Relaxed structures from a DFT study of Fe on Zn's site at the perfect screw dislocation in ZnSe (F-43m)

They can include metastable forms and reference structures, such as a clean host or a free molecule. Learned potentials proposed many of the starting structures, and made any amorphous part.

The defect in the dipole's cell (FeSe288Zn287, net moment 4 μB), relaxed in r2SCAN:
576
Lattice="21.2817 -19.6264 2.0022 20.5827 19.6264 -2.0039 0 0 16.0278" pbc="T T T"
Zn 30.057 10.234 -0.952
Se 13.789 9.341 -0.819
Zn 13.805 6.886 -0.697
Se 27.722 9.468 -0.738
Zn 16.106 10.158 -0.656
Se 16.103 12.608 -0.663
Se 20.758 9.393 -0.564
Zn 23.064 10.237 -0.587
Zn 25.374 13.525 -0.622
Se 18.459 6.092 -0.523
Se 25.413 6.186 -0.537
Zn 20.761 6.94 -0.487
Se 23.063 12.691 -0.543
Zn 18.408 13.446 -0.544
Zn 25.419 3.743 -0.357
Se 18.391 15.896 -0.409
Zn 20.686 16.746 -0.365
Se 23.137 2.876 -0.272
Zn 18.482 3.639 -0.337
Se 20.605 19.195 -0.098
Se 20.956 -0.432 0.063
Zn 16.346 0.346 0.059
Zn 23.231 0.435 0.06
Se 14.084 -0.512 0.161
Se 27.82 -0.38 0.152
Zn 21.035 -2.88 0.329
Se 5.66 2.921 0.311
Se 25.704 -3.644 0.426
Zn 35.9 3.579 0.449
Zn 14.106 -2.932 0.541
Zn 28.033 -2.856 0.535
Zn 7.93 3.799 0.586
Se 33.6 2.713 0.676
Se 7.963 6.226 0.715
Se 30.4 -6.935 0.8
Zn 11.803 -6.17 0.912
Se 11.8 -3.733 0.939
Zn 31.244 6.937 0.914
Zn 32.734 -6.157 1.042
Se 32.73 -3.716 0.997
Se 10.295 9.395 0.952
Se 31.227 9.392 1.015
Zn 10.311 6.94 1.057
Se 9.467 -6.938 1.165
Zn 12.624 10.179 1.154
Se 12.678 2.726 1.316
Se 14.968 6.05 1.34
Se 28.895 6.228 1.257
Zn 26.551 10.276 1.286
Zn 14.933 13.427 1.327
Zn 7.103 -2.854 1.431
Zn 35.038 -2.917 1.41
Zn 28.863 3.802 1.394
Se 17.275 9.346 1.363
Se 24.24 9.441 1.41
Zn 19.582 10.189 1.436
Se 26.555 12.729 1.358
Se 4.774 -3.643 1.541
Zn 14.98 3.584 1.526
Se 21.938 6.14 1.528
Zn 17.278 6.891 1.459
Zn 24.238 6.99 1.467
Se 19.58 12.643 1.459
Zn 21.885 13.486 1.473
Se 21.864 15.94 1.619
Se 19.672 2.831 1.699
Se 26.594 2.92 1.66
Zn 21.961 3.691 1.71
Se 35.038 -0.495 1.798
Se 6.891 -0.377 1.82
Zn 2.297 0.436 1.911
Zn 37.297 0.353 1.917
Zn 19.79 0.39 2.04
Se 17.516 -0.473 2.086
Se 24.398 -0.395 2.096
Zn 12.789 0.287 2.069
Zn 26.655 0.499 2.108
Zn 8.995 0.634 2.249
Se 20.019 -16.796 2.274
Zn 22.307 -15.935 2.263
Zn 4.484 3.744 2.328
Se 22.287 -13.486 2.445
Se 22.213 -3.686 2.353
Zn 17.567 -2.918 2.366
Zn 24.516 -2.846 2.397
Se 37.123 2.785 2.395
Zn 17.624 -12.738 2.514
Zn 24.587 -12.635 2.506
Zn 19.93 -9.437 2.535
Se 19.929 -6.984 2.511
Zn 22.234 -6.14 2.498
Se 15.275 -3.763 2.536
Se 15.315 -13.579 2.635
Se 17.623 -10.282 2.607
Se 24.59 -10.185 2.562
Se 26.906 -6.896 2.612
Zn 15.284 -6.206 2.638
Se 29.243 -3.627 2.594
Se 9.141 3.008 2.614
Zn 26.901 -9.349 2.686
Se 31.732 -0.435 2.695
Zn 12.975 -9.454 2.813
Zn 29.235 -6.091 2.765
Zn 32.458 3.637 2.752
Se 12.968 -7.007 2.886
Se 32.409 6.094 2.874
Zn 10.65 -2.852 2.97
Zn 31.589 -2.838 2.975
Se 33.898 -6.998 3.077
Se 11.477 6.088 3.108
Zn 30.058 10.234 3.055
Zn 8.301 -6.094 3.207
Se 10.78 -0.453 3.226
Zn 11.524 3.629 3.223
Se 13.789 9.343 3.186
Zn 13.805 6.888 3.309
Zn 27.716 7.025 3.282
Se 27.723 9.469 3.27
Zn 16.105 10.16 3.35
Se 16.102 12.61 3.341
Se 36.205 -3.756 3.425
Se 8.306 -3.631 3.377
Se 30.077 3.012 3.37
Se 20.758 9.393 3.444
Zn 23.064 10.237 3.42
Zn 25.374 13.524 3.385
Se 18.459 6.092 3.484
Se 25.413 6.186 3.47
Zn 20.761 6.94 3.52
Se 23.063 12.691 3.465
Zn 18.407 13.447 3.463
Zn 38.499 -2.917 3.605
Zn 3.584 -2.847 3.578
Se 16.19 2.78 3.584
Se 18.39 15.897 3.597
Zn 20.685 16.746 3.642
Zn 29.946 0.634 3.704
Se 23.137 2.876 3.735
Zn 18.483 3.64 3.67
Zn 25.419 3.744 3.651
Se 38.456 -0.473 3.896
Se 3.462 -0.395 3.882
Zn 33.734 0.295 3.893
Zn 40.728 0.392 3.938
Zn 5.718 0.499 3.874
Se 20.608 19.194 3.912
Se 20.956 -0.432 4.07
Zn 16.346 0.346 4.067
Zn 23.231 0.436 4.067
Se 23.485 -16.75 4.245
Se 14.084 -0.511 4.168
Se 27.841 -0.375 4.154
Zn 18.832 -15.984 4.31
Zn 21.035 -2.88 4.336
Se 5.66 2.921 4.318
Se 18.74 -3.729 4.379
Se 25.709 -3.642 4.432
Se 18.808 -13.532 4.495
Se 25.762 -13.439 4.51
Zn 21.111 -12.684 4.459
Se 21.107 -10.232 4.534
Se 23.414 -6.934 4.513
Zn 18.757 -6.179 4.513
Zn 14.107 -2.931 4.548
Zn 28.039 -2.852 4.54
Zn 35.911 3.584 4.453
Zn 16.456 -9.468 4.625
Zn 23.414 -9.388 4.558
Se 16.453 -7.018 4.631
Zn 25.725 -6.1 4.592
Zn 7.93 3.799 4.593
Zn 14.155 -12.739 4.671
Zn 28.065 -12.601 4.701
Se 28.072 -10.158 4.71
Se 33.609 2.728 4.661
Se 7.963 6.226 4.722
Se 14.14 -10.285 4.789
Se 30.4 -6.935 4.807
Zn 30.407 -9.39 4.922
Zn 11.803 -6.17 4.919
Se 11.8 -3.732 4.945
Zn 31.241 6.942 4.923
Se 32.73 -3.722 5.014
Se 10.294 9.394 4.959
Se 31.227 9.396 5.024
Zn 32.734 -6.162 5.051
Zn 10.31 6.939 5.064
Se 9.467 -6.937 5.171
Zn 12.624 10.175 5.161
Se 12.678 2.726 5.323
Se 14.968 6.051 5.346
Se 28.895 6.226 5.265
Zn 26.552 10.275 5.294
Zn 14.933 13.422 5.335
Zn 7.102 -2.854 5.439
Zn 35.038 -2.928 5.422
Zn 28.864 3.798 5.397
Se 17.274 9.347 5.369
Se 24.24 9.441 5.417
Zn 19.581 10.19 5.443
Se 26.555 12.728 5.365
Se 4.773 -3.644 5.548
Zn 14.98 3.584 5.533
Se 21.938 6.14 5.535
Zn 17.277 6.891 5.465
Zn 24.239 6.99 5.475
Se 19.579 12.643 5.466
Zn 21.884 13.486 5.48
Se 21.862 15.94 5.626
Se 19.672 2.831 5.706
Se 26.595 2.92 5.667
Zn 21.961 3.691 5.718
Se 35.018 -0.509 5.807
Se 6.889 -0.377 5.828
Zn 37.28 0.348 5.918
Zn 2.299 0.436 5.919
Zn 19.791 0.391 6.047
Se 17.517 -0.473 6.093
Se 24.402 -0.395 6.1
Zn 12.789 0.287 6.075
Zn 26.66 0.497 6.108
Se 20.021 -16.794 6.281
Zn 22.31 -15.934 6.27
Zn 8.993 0.633 6.258
Zn 4.485 3.744 6.335
Se 22.215 -3.685 6.359
Zn 17.567 -2.918 6.372
Zn 24.518 -2.846 6.403
Se 37.122 2.781 6.401
Se 22.288 -13.485 6.452
Zn 17.627 -12.735 6.521
Zn 24.588 -12.635 6.513
Zn 19.932 -9.436 6.542
Se 19.93 -6.982 6.518
Zn 22.235 -6.139 6.504
Se 15.275 -3.763 6.543
Se 15.318 -13.575 6.64
Se 17.625 -10.279 6.614
Se 24.59 -10.185 6.569
Se 26.904 -6.898 6.619
Zn 15.284 -6.205 6.645
Se 29.239 -3.63 6.601
Se 9.14 3.007 6.622
Zn 26.901 -9.35 6.693
Se 31.71 -0.447 6.73
Zn 12.975 -9.453 6.821
Zn 29.233 -6.093 6.773
Zn 32.456 3.629 6.763
Se 12.968 -7.006 6.893
Se 32.41 6.088 6.878
Zn 10.65 -2.852 6.977
Zn 31.583 -2.847 6.993
Se 33.898 -7.003 7.085
Se 11.477 6.087 7.115
Zn 30.057 10.235 7.064
Zn 8.301 -6.094 7.214
Se 10.78 -0.453 7.233
Zn 11.524 3.628 7.23
Se 13.789 9.341 7.193
Zn 13.805 6.886 7.317
Zn 27.717 7.022 7.29
Se 27.723 9.466 7.277
Se 16.101 12.608 7.349
Se 36.207 -3.762 7.435
Se 8.306 -3.631 7.383
Se 30.075 3.007 7.376
Zn 16.105 10.157 7.358
Zn 23.064 10.237 7.427
Zn 25.374 13.524 7.392
Se 18.458 6.092 7.49
Se 25.413 6.185 7.477
Zn 20.761 6.94 7.527
Se 20.757 9.393 7.45
Se 23.063 12.691 7.471
Zn 18.406 13.447 7.47
Zn 38.499 -2.918 7.613
Zn 3.582 -2.847 7.585
Se 16.189 2.78 7.59
Se 18.387 15.897 7.606
Zn 29.933 0.631 7.733
Se 23.138 2.875 7.742
Zn 18.482 3.64 7.677
Zn 25.42 3.742 7.658
Zn 20.682 16.746 7.65
Se 38.448 -0.474 7.898
Se 3.46 -0.396 7.892
Zn 33.718 0.29 7.901
Zn 40.721 0.39 7.943
Zn 5.716 0.498 7.882
Se 20.597 19.194 7.923
Se 20.958 -0.432 8.077
Zn 16.345 0.346 8.073
Zn 23.235 0.435 8.072
Se 14.084 -0.512 8.174
Se 27.828 -0.378 8.164
Se 23.486 -16.75 8.252
Zn 18.832 -15.986 8.317
Zn 21.035 -2.88 8.342
Se 5.659 2.92 8.326
Se 18.74 -3.729 8.386
Se 25.707 -3.644 8.439
Se 18.808 -13.534 8.502
Se 25.762 -13.44 8.517
Zn 21.11 -12.685 8.466
Se 21.107 -10.233 8.541
Se 23.412 -6.935 8.52
Zn 18.757 -6.179 8.52
Zn 28.035 -2.855 8.547
Zn 35.911 3.581 8.458
Zn 16.456 -9.469 8.632
Zn 23.413 -9.389 8.565
Se 16.453 -7.019 8.638
Zn 25.724 -6.102 8.599
Zn 14.107 -2.931 8.555
Zn 7.929 3.797 8.601
Zn 14.155 -12.741 8.677
Zn 28.065 -12.603 8.708
Se 28.072 -10.159 8.717
Se 33.609 2.723 8.669
Se 7.962 6.225 8.729
Se 14.14 -10.286 8.796
Se 30.398 -6.938 8.814
Zn 30.406 -9.392 8.929
Zn 11.803 -6.17 8.927
Zn 31.242 6.937 8.929
Se 11.8 -3.732 8.953
Se 32.731 -3.732 9.024
Se 10.294 9.392 8.966
Se 31.227 9.392 9.031
Zn 32.734 -6.169 9.059
Zn 10.31 6.937 9.072
Se 9.467 -6.937 9.179
Zn 12.624 10.172 9.169
Se 12.677 2.725 9.33
Se 28.896 6.221 9.273
Zn 26.551 10.276 9.3
Zn 14.932 13.419 9.343
Zn 7.103 -2.855 9.446
Zn 35.038 -2.934 9.43
Zn 28.868 3.792 9.408
Se 14.967 6.05 9.354
Se 17.274 9.346 9.377
Se 24.24 9.44 9.424
Zn 19.581 10.189 9.449
Se 26.554 12.728 9.372
Zn 14.98 3.583 9.54
Se 21.938 6.14 9.541
Zn 17.277 6.891 9.473
Zn 24.238 6.99 9.481
Se 19.579 12.643 9.472
Zn 21.884 13.486 9.487
Se 4.774 -3.644 9.555
Se 21.863 15.939 9.632
Se 19.672 2.831 9.712
Se 26.595 2.919 9.675
Zn 21.961 3.691 9.724
Se 35.018 -0.514 9.808
Se 6.89 -0.378 9.835
Zn 37.278 0.345 9.924
Zn 2.29 0.434 9.928
Se 17.516 -0.473 10.099
Se 24.4 -0.395 10.109
Zn 12.789 0.287 10.082
Zn 19.79 0.39 10.053
Zn 26.658 0.497 10.119
Se 20.02 -16.795 10.288
Zn 22.309 -15.935 10.277
Zn 8.995 0.633 10.264
Zn 4.482 3.742 10.342
Se 22.213 -3.686 10.366
Zn 17.567 -2.918 10.379
Zn 24.515 -2.847 10.409
Se 37.121 2.779 10.407
Se 22.287 -13.486 10.459
Zn 17.626 -12.737 10.527
Zn 24.587 -12.636 10.52
Zn 19.931 -9.437 10.549
Se 19.929 -6.984 10.525
Zn 22.234 -6.14 10.511
Se 15.317 -13.578 10.646
Se 17.624 -10.281 10.621
Se 24.589 -10.186 10.576
Se 26.903 -6.899 10.626
Se 15.275 -3.763 10.55
Se 29.237 -3.631 10.608
Se 9.141 3.007 10.629
Zn 26.9 -9.351 10.7
Zn 15.283 -6.206 10.652
Se 31.712 -0.45 10.733
Zn 12.975 -9.455 10.828
Zn 29.232 -6.094 10.779
Zn 32.454 3.626 10.775
Se 12.967 -7.007 10.9
Se 32.41 6.085 10.885
Zn 10.65 -2.852 10.984
Zn 31.583 -2.849 10.998
Se 33.897 -7.007 11.094
Se 11.477 6.087 11.123
Zn 30.058 10.232 11.071
Zn 8.301 -6.095 11.222
Se 10.78 -0.453 11.241
Zn 11.524 3.628 11.238
Se 13.789 9.34 11.202
Zn 13.805 6.885 11.324
Zn 27.716 7.024 11.294
Se 27.722 9.467 11.283
Se 36.203 -3.765 11.445
Se 8.306 -3.631 11.391
Se 30.076 2.994 11.388
Zn 16.105 10.157 11.365
Zn 23.064 10.237 11.434
Se 16.102 12.607 11.357
Zn 25.374 13.524 11.399
Se 18.458 6.092 11.498
Se 25.413 6.185 11.484
Zn 20.761 6.94 11.534
Se 20.757 9.393 11.457
Se 23.063 12.691 11.478
Zn 18.407 13.445 11.477
Zn 38.494 -2.919 11.622
Zn 3.583 -2.848 11.591
Se 16.19 2.78 11.598
Se 18.39 15.896 11.61
Se 23.137 2.875 11.749
Zn 18.482 3.639 11.684
Zn 25.418 3.743 11.665
Zn 20.685 16.745 11.656
Zn 29.952 0.616 11.78
Se 38.428 -0.475 11.917
Se 3.461 -0.396 11.896
Zn 33.725 0.277 11.9
Zn 5.717 0.498 11.888
Se 20.603 19.193 11.923
Zn 40.705 0.387 11.955
Se 20.955 -0.433 12.083
Zn 16.346 0.345 12.08
Zn 23.23 0.435 12.078
Se 14.084 -0.512 12.181
Se 27.829 -0.379 12.173
Se 23.482 -16.752 12.26
Zn 18.83 -15.988 12.324
Zn 21.035 -2.881 12.349
Se 5.659 2.92 12.333
Se 18.74 -3.73 12.393
Se 25.703 -3.646 12.446
Se 18.807 -13.535 12.509
Se 25.76 -13.441 12.524
Zn 21.109 -12.687 12.473
Se 21.106 -10.234 12.548
Se 23.411 -6.936 12.527
Zn 18.757 -6.18 12.527
Zn 35.911 3.58 12.465
Zn 16.455 -9.47 12.639
Zn 23.412 -9.39 12.572
Se 16.452 -7.02 12.645
Zn 25.722 -6.103 12.605
Zn 14.106 -2.932 12.562
Zn 28.03 -2.854 12.552
Zn 7.929 3.798 12.608
Zn 14.155 -12.743 12.684
Zn 28.063 -12.604 12.715
Se 28.07 -10.161 12.724
Se 33.612 2.715 12.675
Se 7.962 6.225 12.737
Se 14.139 -10.289 12.803
Se 30.396 -6.941 12.821
Zn 30.405 -9.395 12.936
Zn 11.803 -6.17 12.934
Zn 31.244 6.933 12.937
Se 11.8 -3.733 12.96
Se 32.727 -3.737 13.029
Se 10.294 9.393 12.973
Se 31.228 9.389 13.038
Zn 32.731 -6.174 13.067
Zn 10.31 6.938 13.079
Se 9.467 -6.939 13.186
Zn 12.624 10.174 13.177
Se 12.678 2.725 13.337
Se 28.895 6.226 13.277
Zn 26.551 10.276 13.307
Zn 35.033 -2.938 13.439
Zn 28.864 3.799 13.406
Se 14.968 6.05 13.361
Se 17.274 9.346 13.384
Se 24.24 9.44 13.43
Se 26.554 12.728 13.379
Zn 14.934 13.421 13.35
Zn 7.103 -2.854 13.452
Zn 14.98 3.583 13.547
Se 21.938 6.14 13.548
Zn 17.277 6.89 13.48
Zn 24.238 6.99 13.488
Zn 19.582 10.189 13.456
Se 19.58 12.643 13.479
Zn 21.885 13.486 13.494
Se 4.774 -3.644 13.562
Se 21.864 15.94 13.639
Se 19.672 2.831 13.72
Se 26.594 2.918 13.681
Zn 21.961 3.691 13.731
Se 34.976 -0.525 13.842
Se 6.89 -0.378 13.841
Zn 37.245 0.34 13.947
Zn 2.295 0.435 13.931
Se 17.516 -0.473 14.107
Se 24.394 -0.397 14.115
Zn 12.789 0.287 14.089
Zn 19.79 0.39 14.061
Zn 26.65 0.495 14.123
Se 20.014 -16.798 14.297
Zn 22.304 -15.938 14.285
Zn 8.995 0.633 14.27
Zn 4.483 3.744 14.349
Se 22.212 -3.687 14.373
Zn 17.567 -2.919 14.386
Zn 24.515 -2.848 14.417
Se 37.111 2.775 14.42
Se 22.284 -13.488 14.466
Zn 17.625 -12.738 14.534
Zn 24.584 -12.638 14.527
Se 19.928 -6.984 14.532
Zn 22.233 -6.141 14.519
Se 17.623 -10.282 14.628
Se 24.587 -10.188 14.583
Zn 19.93 -9.438 14.556
Se 26.899 -6.902 14.633
Se 15.275 -3.764 14.557
Se 29.224 -3.641 14.614
Se 9.141 3.007 14.635
Se 15.317 -13.58 14.654
Zn 26.898 -9.354 14.707
Zn 15.283 -6.206 14.659
Se 31.653 -0.451 14.686
Zn 12.975 -9.456 14.835
Zn 29.228 -6.102 14.787
Zn 32.464 3.613 14.778
Se 12.967 -7.008 14.907
Se 32.412 6.076 14.893
Zn 10.65 -2.852 14.991
Zn 31.561 -2.852 14.989
Se 33.899 -7.005 15.102
Se 11.477 6.088 15.129
Zn 8.301 -6.094 15.228
Se 10.78 -0.453 15.247
Zn 11.524 3.628 15.244
Zn 27.716 7.024 15.301
Se 8.306 -3.631 15.397
Se 30.073 3.018 15.39
Se 36.209 -3.763 15.451
Zn 38.501 -2.92 15.627
Zn 3.584 -2.847 15.598
Se 16.19 2.78 15.605
Zn 29.91 0.648 15.728
Se 38.447 -0.475 15.911
Se 3.462 -0.395 15.902
Fe 33.659 0.276 15.93
Zn 5.718 0.499 15.894
Zn 40.72 0.39 15.954
Se 23.484 -16.751 16.266
Zn 18.822 -15.992 16.333
Se 18.74 -3.73 16.4
Se 18.804 -13.538 16.517
Se 25.761 -13.44 16.531
Zn 21.107 -12.688 16.48
Se 23.411 -6.936 16.534
Zn 18.757 -6.18 16.534
Se 21.105 -10.235 16.555
Zn 16.455 -9.471 16.646
Zn 23.412 -9.39 16.579
Zn 25.722 -6.103 16.614
Zn 14.154 -12.744 16.691
Zn 28.065 -12.602 16.722
Se 28.072 -10.158 16.731
Se 16.452 -7.02 16.652
Se 14.139 -10.289 16.81
Zn 30.407 -9.39 16.943
